DFT results

PBEsol on rescaled r2SCAN geometries gives (0001) cleavage through a layer of substitutional Co on Ru sites in hexagonal ruthenium (P63/mmc) (1 Co per 2 primitive in-plane unit cells (planar density 7.9 × 10¹⁴ cm⁻²), electrically neutral cell, fracture plane between layers initially 2.13 Å apart) (remark: the same calculation in r2SCAN missed its lab check; may be of another magnetic state) a change in the relaxed work of separation per Co atom (its segregation energy from the crystal to the new surface, negative if it embrittles) of -0.20 eV and a relative change in the relaxed work of separation (from the pure crystal's) of -4.2 %.